Simulation summary

Al2 Mn3 Nb3 [R3m] by DFT (PBEsol) → net magnetic moment 0.50 μB per atom
CrFeO3 [R-3], +1.2% uniaxial strain along [0001] by DFT (PBE) → volume 10.1 Å³ per atom
Ba1 Ca1 Mg1 O6 Te1 [F-43m] by DFT (PBEsol) → formation energy -2.37 eV per atom
Cs2CuInCl6 [Fm-3m] by DFT (PBEsol) → volume 25.8 Å³ per atom
Bi2 S1 Te2, freestanding sheet, +3.6% uniaxial strain along a shortest lattice vector, other dimensions held by PW91 → calculated smallest direct gap 0.969 eV
O3 Pb1 Si1 [Pm-3m], +6.75% shear strain between [001] and [110] by DFT (LDA) → energy relative to the unstrained cell 31.44 meV/atom, shear stress 15.09 GPa
ScYAl2O6 [P-3m1], +1.6% biaxial strain in the (11-20) plane, other dimensions held by DFT (PBEsol) → mean distance to the nearest neighbour 1.944 Å, shortest distance from O to its first shell of neighbours 1.859 Å, longest distance from O to its first shell of neighbours 1.947 Å
As1 Fe4 P1 [P4mm], +2.4% biaxial strain in the (001) plane by DFT (PBEsol) → strain normal to the (001) plane -1.702 %
Hf1 Si2 Ta1 [Cmmm] by DFT (LDA) → calculated band gap 0.00 eV
Co3 Ni1 Si8 [Pm-3m] by GFN1-xTB (tight binding) → volume 13.9 Å³ per atom
CdI2-type MgI2 [P-3m1], +1.6% biaxial strain in the (0001) plane, other dimensions held by optB88-vdW → energy relative to the unstrained cell 3.471 meV/atom, mean in-plane stress, positive in tension 0.932 GPa
Fe1 O6 Pb2 Ta1 [Fm-3m] by DFT (PBE) (remark: not the ground state) → volume 13.2 Å³ per atom
Mo2 S2 Se1 Te1 [P3m1] by DFT (r2SCAN) → density of states within about 0.4 eV of the Fermi level 0.068 states/eV per atom
Cs2AgBiI6 [P4/mmm] by PET-OMAD-S (machine-learned potential) → shear modulus (Hill average) 8.59 GPa, Young's modulus (Hill average) 22.33 GPa, elastic constant C11 42.99 GPa, elastic constant C12 8.14 GPa, elastic constant C13 9.24 GPa, elastic constant C33 29.69 GPa
B5 N6 Sb1 [R32], on the lattice of AlB5N6 by DFT (LDA) (remark: doubtful) → density of states within about 0.4 eV of the Fermi level 0.382 states/eV per atom
As4 S4 Se1 Te1 [Imm2], +3% uniaxial strain along [100], other dimensions held by HSE06@PBE → calculated smallest direct gap 2.274 eV